Simulation summary

Compound & Space group & System & Functional & Remark & Result \\
\hline
Na$_{2}$MnSnTe$_{4}$ & #81 & - & PBEsol & - & volume 34.6 Å³/atom \\
GeSiC2 & P-6m2 & at 3 GPa & r2SCAN+D3(BJ) & without LO-TO splitting & highest zone-center phonon frequency 960 cm-1 \\
Nb$_{6}$Cr & #12 & - & HSE06 & - & volume 17.0 Å³/atom \\
Ta$_{3}$W$_{6}$NbNi$_{2}$ & #71 & - & PBEsol & - & elastic Debye temperature 319.5 K \\
TaV$_{2}$Mo$_{5}$ & #139 & - & HSE06 & - & bulk modulus 260 GPa \\
Mg$_{2}$Cd$_{2}$HgTe$_{5}$ & #160 & at 1.5 GPa & HSE06 & without LO-TO splitting & highest zone-center phonon frequency 284 cm-1 \\
CaCdAl$_{8}$O$_{14}$ & #5 & uniaxially strained by +0.75% along [010] & PBEsol & - & volume 12.3 Å³/atom \\
Nb3Mo3PtAl & Pmm2 & - & HISS & - & calculated band gap 0.00 eV \\
Ba$_{2}$H$_{3}$Br & #164 & - & LDA & - & static dielectric constant 10.7 \\
ZrSnO$_{4}$ & #65 & - & r2SCAN & - & formation energy -2.77 eV/atom \\
Zr3MnO & Pm-3m & -3% uniaxial strain along [110], other dimensions held & PBEsol+DMFT & - & calculated band gap 0.00 eV \\
Cu$_{2}$CdI$_{4}$ & #121 & - & PBEsol & - & elastic Debye temperature 141.4 K \\